Computed values

α-formamidinium tin triiodide (space group Amm2, orthorhombic)
functional: r2SCAN
principal EFG component Vzz at the Sn site: 3.63 ×10²¹ V/m²
asymmetry parameter of the electric field gradient at Sn: 0.35
principal EFG component Vzz at the C site: 4.03 ×10²¹ V/m²
asymmetry parameter of the electric field gradient at C: 0.62
principal EFG component Vzz at the N site: -6.58 ×10²¹ V/m²
asymmetry parameter of the electric field gradient at N: 0.22

Pd6ZnAs (space group P4/mmm, tetragonal)
functional: r2SCAN
principal EFG component Vzz at the Zn site: 0.50 ×10²¹ V/m²
asymmetry parameter of the electric field gradient at Zn: 0.00
Zn quadrupolar coupling constant CQ (absolute value): 1.48 MHz
highest NQR transition frequency for Zn: 0.445 MHz
principal EFG component Vzz at the As site: 1.10 ×10²¹ V/m²
asymmetry parameter of the electric field gradient at As: 0.00